Experiment gives ZnAg2GeS4 (tetragonal) a density of 4.6799 g/cm³ (calculated from X-ray lattice parameters). r²SCAN+rVV10 gives kesterite ZnAg2GeS4 in I-4, no. 82 a ρ_calc of 4.73 g/cm³, an energy above the convex hull of competing phases of -10 meV per atom and a cohesive energy Ec of 3.52 eV atom⁻¹.
r²SCAN+rVV10 gives the (010) surface of MgMo3S4 in P-1 an E_vac − E_VBM of 4.91 eV.
HSE06 with spin-orbit coupling where it matters, at 300 K gives orthorhombic TaZn2N3 in Cmc21, no. 36 an n-type DOS effective mass md* at the HSE06 level of 0.88 m0.
r²SCAN+rVV10 gives triclinic PdBi5Ag18Se18 in P1, no. 1 a cell volume per atom of 23.2 A^3/atom.
G0W0@r²SCAN (with r²SCAN's spin-orbit coupling added) predicts that monoclinic aluminium tantalate in C2/m, no. 12 has a theoretical direct QP gap (G₀W₀+SOC) of 7.04 eV and a theoretical offset of the smallest direct gap above the band gap in G0W0 with SOC of 0.30 eV.
DFT-r2SCAN predicts that tetragonal NiCo8 in I4/mmm, no. 139 has a cell volume per atom of 10.8 A^3/atom.
DFT-r2SCAN predicts that monoclinic Nb3InO9 in P21/c, no. 14 has a ΔHf of -2.62 eV atom⁻¹.
DFT-HSE06 gives Cu2HgSiS4 in Pmn21 a theoretical bandgap energy of 1.64 eV.
DFT-r2SCAN gives hexagonal V2SiC in P63/mmc, no. 194 a total magnetic moment per atom of 0.00 μB/atom.
DFT-r2SCAN predicts that orthorhombic Y5Si2Te2 in Cmce, no. 64 has a largest site-resolved magnetic moment of 0.29 μB, a saturation magnetic polarisation Js of 0.09 T and an abs((N_↑ − N_↓)/(N_↑ + N_↓)) at EF of 9 %.
In experiments on NaCl (rock salt, Fm-3m), the bulk modulus is 24 GPa. DFT-r2SCAN gives zinc-blende table salt a bulk modulus K of 19 GPa.
GLLB-SC gives tetragonal Bi3Sr5N in I4/mcm, no. 140 a theoretical ΔEg (smallest vertical gap minus band gap, GLLB-SC) of 0.00 eV.
r²SCAN+rVV10 predicts that LiVP4O12·6H2O in P-1 has a ΔHf of -1.74 eV atom⁻¹.
DD-RSH-CAM with spin-orbit coupling predicts that rhombohedral U2CaSrO8 in R-3m, no. 166 has an offset of the lowest direct gap above the band gap calculated with DD-RSH-CAM of 0.31 eV.
In experiments on SiO2 (phase not stated), the band gap is 9.0 eV (indirect). DFT-HSE06 gives SiO2 in Pm-3m a theoretical bandgap energy of 7.37 eV.
r²SCAN+rVV10 gives HfTeO5 in C2/c a ρ_calc of 7.38 g/cm³, an energy above the convex hull of competing phases of -11 meV per atom and a cohesive energy Ec of 5.60 eV atom⁻¹.